compound  case  method  remark  result
reconstructed variant of F-bearing amorphous SiO2  one impact of a neutral 25 eV H atom, incidence along the surface normal, lateral distance 0.56 Å to the F atom 1.4 Å below the top and 0.92 Å to the Si atom 2.3 Å below the top, slab temperature 0 K  r2SCAN molecular dynamics  not checked against measurements; a longer run might end differently; one trajectory, not a mean; a learned potential made the glass  residual broken-bond count in the slab 0.00
β-Si3N4(0001) with 6.0 F and 6.0 NH per nm²  one impact of a neutral 25 eV Ar atom, incident along the normal, on a line that passes 0.15 Å from H 0.7 Å above the top and 0.52 Å from N 0.2 Å below the top, slab at 0 K  RPBE molecular dynamics  not checked against measurements; one trajectory, not a mean  N_broken, slab bonds still broken between remaining atoms after relaxing 1; number of bonds formed in the slab between the remaining atoms after relaxation 1
free-standing single-layer graphene  one impact of a neutral 25 eV Xe atom, incident along the normal, aimed at a point 0.1 Å from the highest C atom, on a line that passes 0.10 Å from C at the top and 1.36 Å from C at the top, slab at 0 K  r2SCAN molecular dynamics  not checked against measurements; one trajectory, not a mean  residual broken-bond count in the slab 0.00